First-principles data

six-coordinated surface site of GaF₃(011̄2), reaction Ga(C2H5)* + F* + C2H6(g) → Ga(C2H5)2* + HF(g) at a top Ga atom (originally bonded to 6 F), 2.01 nm^2 surface supercell / RPBE//r2SCAN+rVV10 (remark: not checked against measurements; a state may be metastable) / reaction energy of the ligand's uptake: 1.40 eV
SnO₂(110) (rutile, fluorinated, F coverage 9.3 nm⁻²), reaction SnH3* + F* + SiH4(g) → SnH4* + SiH3F(g) at a top Sn atom (originally bonded to 5 O and 1 F), 1.29 nm^2 surface supercell / HSE06-D3(BJ)//r2SCAN+rVV10 (remark: not checked against measurements; a state may be metastable; sensitive to the slab's thickness; the last uptake includes an O atom's return to its site) / reaction energy of the ligand's uptake: -0.05 eV
HfF₄ surface with (1̄11) orientation, reaction Hf(OCH3)* + F* + Si(CH3)3(OCH3)(g) → Hf(OCH3)2* + SiF(CH3)3(g) at a top Hf atom (originally bonded to 6 F), 1.78 nm^2 surface supercell / HSE06-D3(BJ)//r2SCAN+rVV10 (remark: not checked against measurements; a state may be metastable) / reaction energy of the ligand's uptake: -0.27 eV
fluorinated (1̄11) facet of m-HfO₂ carrying 18.3 F per square nanometre, reaction Hf(CH3COO)* + F* + CH3COOH(g) → Hf(CH3COO)2* + HF(g) at a top Hf atom (originally bonded to 6 F; already out on the surface, 6.3 Å from its lattice site), surface: rebuilt, cell area: 1.31 nm² / r2SCAN+rVV10 (remark: not checked against measurements; the surface has many rebuilt forms, and lower ones may exist; the surface is metastable, as it has a lower form) / reaction energy of the ligand's uptake: -0.53 eV
clean TiO₂(110) (rutile), reaction Ti* + Hdmae(g) → Ti(dmae)* + H* (on O) (dmae = 2-dimethylaminoethoxide) at a top Ti atom (originally bonded to 5 O), 1.15 nm^2 surface supercell / rev-vdW-DF2//r2SCAN+rVV10 (remark: not checked against measurements; sensitive to the slab's thickness) / reaction energy of the ligand's uptake: -1.93 eV
ZnF2(110) with one added ZnF2 unit, reaction Zn* + F* + CH3OH(g) → Zn(OCH3)* + HF(g) at the added Zn atom (originally bonded to 5 F), 1.65 nm² cell / rev-vdW-DF2//r2SCAN+rVV10 (remark: not checked against measurements) / reaction energy of the ligand's uptake: 0.03 eV
LaCl3(10-10), reaction LaI* + Cl* + HI(g) → LaI2* + HCl(g) at a top La atom (originally bonded to 8 Cl), 1.96 nm² cell / HSE06-D3(BJ)//r2SCAN+rVV10 (remark: not checked against measurements) / reaction energy of the ligand's uptake: -0.18 eV
β-ZrF₄(100) with one added ZrF₄ unit, reaction Zr* + THF(g) → Zr(THF)* at the added Zr atom (originally bonded to 6 F), 1.54 nm^2 surface supercell / r2SCAN+rVV10 (remark: not checked against measurements) / reaction energy of the ligand's uptake: -1.55 eV
CoCl₂ (101̄4) with one CoCl₂ unit added, reaction Co(NH3)* + NH3(g) → Co(NH3)2* at the added Co atom (originally bonded to 4 Cl), 1.49 nm^2 surface supercell / ωB97M-V//r2SCAN+rVV10 (remark: not checked against measurements) / reaction energy of the ligand's uptake: -1.05 eV
(110) facet of α-PdCl₂, reaction Pd(NMe2)* + Cl* + HNMe2(g) → Pd(NMe2)2* + HCl(g) at a top Pd atom (originally bonded to 4 Cl), 1.55 nm^2 surface supercell / HSE06-D3(BJ)//r2SCAN+rVV10 (remark: not checked against measurements) / reaction energy of the ligand's uptake: 0.32 eV
ZnCl₂(100) (δ polymorph), reaction Zn(Me2amd)* + Cl* + H(Me2amd)(g) → Zn(Me2amd)2* + HCl(g) (Me2amd = N,N'-dimethylacetamidinate) at a top Zn atom (originally bonded to 4 Cl), 1.82 nm^2 surface supercell / HSE06-D3(BJ)//r2SCAN+rVV10 (remark: not checked against measurements; a state may be metastable) / reaction energy of the ligand's uptake: 0.89 eV
(112̄0) facet of α-AlF₃, reaction Al(NMe2)2* + F* + HNMe2(g) → Al(NMe2)3* + HF(g) at a top Al atom (originally bonded to 5 F), 1.39 nm^2 surface supercell / r2SCAN+rVV10 (remark: not checked against measurements; a state may be metastable) / reaction energy of the ligand's uptake: 2.29 eV
LiF(100), reaction Li* + F* + CF3COOH(g) → Li(CF3COO)* + HF(g) at a top Li atom (originally bonded to 5 F), 1.18 nm² cell / r2SCAN+rVV10 (remark: not checked against measurements) / reaction energy of the ligand's uptake: 0.26 eV
MgF₂ surface with (110) orientation, reaction Mg* + NMe3(g) → Mg(NMe3)* at a top Mg atom (originally bonded to 5 F), 1.58 nm^2 surface supercell / RPBE//r2SCAN+rVV10 (remark: not checked against measurements) / reaction energy of the ligand's uptake: -0.29 eV
(100) ScF₃ at the fivefold site, reaction Sc(NH2)2* + F* + NH3(g) → Sc(NH2)3* + HF(g) at a top Sc atom (originally bonded to 5 F), 1.62 nm^2 surface supercell / rev-vdW-DF2//r2SCAN+rVV10 (remark: not checked against measurements; a state may be metastable; includes a rearrangement of the surface) / reaction energy of the ligand's uptake: 1.45 eV
CrF3(01-12) at its fivefold site, reaction Cr* + F* + Hacac(g) → Cr(acac)* + HF(g) at a top Cr atom (originally bonded to 5 F), 1.27 nm² cell / RPBE//r2SCAN+rVV10 (remark: not checked against measurements) / reaction energy of the ligand's uptake: -0.05 eV
CuBr(110), reaction Cu* + NH3(g) → Cu(NH3)* at a top Cu atom (originally bonded to 3 Br), 1.78 nm² cell / r2SCAN+rVV10 (remark: not checked against measurements; the whole slab distorted, so it may not be the real surface) / reaction energy of the ligand's uptake: -0.91 eV
CuCl₂ surface with (001) orientation, reaction Cu* + SMe2(g) → Cu(SMe2)* at a top Cu atom (originally bonded to 4 Cl), 1.67 nm^2 surface supercell / HSE06-D3(BJ)//r2SCAN+rVV10 (remark: not checked against measurements; a lower magnetic state may exist; a state may be metastable; its electronic state is in doubt) / reaction energy of the ligand's uptake: -0.17 eV
SrF₂ surface with (111) orientation, reaction Sr* + F* + SiI4(g) → SrI* + SiFI3(g) at a top Sr atom (originally bonded to 7 F), 1.29 nm^2 surface supercell / r2SCAN+rVV10 (remark: not checked against measurements) / reaction energy of the ligand's uptake: -0.83 eV
NiF₂ surface with (110) orientation, reaction Ni* + F* + HCOOH(g) → Ni(HCOO)* + HF(g) at a top Ni atom (originally bonded to 5 F), 1.20 nm^2 surface supercell / rev-vdW-DF2//r2SCAN+rVV10 (remark: not checked against measurements) / reaction energy of the ligand's uptake: -0.70 eV
HfF₄ surface with (1̄11) orientation, reaction Hf* + F* + Hhfac(g) → Hf(hfac)* + HF(g) at a top Hf atom (originally bonded to 6 F), 1.78 nm^2 surface supercell / HSE06-D3(BJ)//r2SCAN+rVV10 (remark: not checked against measurements) / reaction energy of the ligand's uptake: -0.47 eV
SnF₄ surface with (001) orientation, reaction Sn* + F* + CH3COOH(g) → Sn(CH3COO)* + HF(g) at a top Sn atom (originally bonded to 6 F), 1.65 nm^2 surface supercell / r2SCAN+rVV10 (remark: not checked against measurements) / reaction energy of the ligand's uptake: -0.25 eV
GaN(0001) with Cl at three quarters of a monolayer relative to the top Ga layer, reaction Ga(SCH3)* + Cl* + CH3SH(g) → Ga(SCH3)2* + HCl(g) at a top Ga atom (originally bonded to 3 N and 2 Cl), 1.05 nm^2 surface supercell / rev-vdW-DF2//r2SCAN+rVV10 (remark: not checked against measurements; a state may be metastable; the polar slab has an unscreened field) / reaction energy of the ligand's uptake: 0.12 eV
α-Al₂O₃(0001) slab with a fluorinated surface holding 10.2 F per nm², reaction Al* + F* + NH3(g) → Al(NH2)* + HF(g) at a top Al atom (originally bonded to 3 F and 3 O), surface: rebuilt, cell area: 1.37 nm² / HSE06-D3(BJ)//r2SCAN+rVV10 (remark: not checked against measurements; the surface has many rebuilt forms, and lower ones may exist) / reaction energy of the ligand's uptake: -0.10 eV